DFT results

NiRuZnZr in F-43m | hybrid DFT (HSE06) | mean atomic volume: 15 Å3/atom
In₂O₈SnTe in Cmmm, P = 2 GPa | SCAN+rVV10 | mean atomic volume: 12 Å3/atom
B₈CaHfNb₂ in Immm | HSEsol | mean atomic volume: 10 Å3/atom
Sb₄Se₃ in R-3m | optPBE-vdW | mean atomic volume: 30 Å3/atom
Al₃In₃NP₅ in P3m1 | DFT-PBEsol | mean atomic volume: 21 Å3/atom
AgSr₂ in Pnnm | PET-OMat-S (machine-learned potential) | mean atomic volume: 44 Å3/atom
Pb₄SSe₄Zn in Imm2 | DFT-PBEsol | mean atomic volume: 26 Å3/atom
KNaLi2Be4P4 in C2/m | PET-OMAD-S+D3(BJ) (machine-learned potential) | mean atomic volume: 15 Å3/atom
AlCu₂S₄Tl in I-42m | PET-OMAD-S (machine-learned potential) | mean atomic volume: 20 Å3/atom
Ag₂HfPt in I4/mmm | hybrid DFT (HSE06) | mean atomic volume: 17 Å3/atom
Nb₄Zr in C2/m | hybrid DFT (HSE06) | mean atomic volume: 19 Å3/atom
Hf2ZrInC in P4/mmm | hybrid DFT (HSE06) | mean atomic volume: 18 Å3/atom